Computed values

When VW2Cr3 in P4/mmm is calculated with DFT-HSE06, the theoretical band gap E$_{g}$ is 0.00 eV.
When the MoHfN$_{2}$(0 1 0) surface in Pnma (6.0 Å thick) is calculated with DFT-HSE06, the theoretical band gap E$_{g}$ is 0.00 eV.
We ran DFT-HSE06 on the (100) surface of Sr4SbTe2Cl in I4/mmm (13.0 Å film) and found that its theoretical band gap E$_{g}$ is 1.84 eV.
We ran DFT-HSE06 on a free-standing 2D crystal of CrGe$_{2}$F$_{6}$ in P$\bar{1}$ (2L) and found that its theoretical band gap E$_{g}$ is 3.56 eV.
When the Ni$_{2}$Zr$_{2}$GeSb(1 1 0) surface in I$\bar{4}$2d (4.2 Å thick) is calculated with HISS, the theoretical band gap E$_{g}$ is 0.00 eV.
When the orthorhombic YLaO$_{3}$(0 0 1) surface in Pnma (5.8 Å thick) is calculated with r2SCAN+D3(BJ)-ATM, the theoretical band gap E$_{g}$ is 3.53 eV.
When a (11-20) film of YHfP2 (about 8 Å thick (on the ordered crystal's own axes)) is calculated with HSE12s, the theoretical band gap E$_{g}$ is 0.00 eV.
When InGaAlN3 in Imm2 is calculated with DFT-PBEsol, the theoretical band gap E$_{g}$ is 1.16 eV.